At the r²SCAN level, an O atom (bonded to 2 Ga and 1 Zn at 1.83 to 1.97 Å) in amorphous InGaZnO4 generated with a cooling rate of 270 K/ps (quenched structure 4, no defects) (remark: such values missed their lab check; a learned potential made the glass) shows a C_Q(¹⁷O) of 5.98 MHz and an electric-field-gradient (EFG) asymmetry η of 0.54.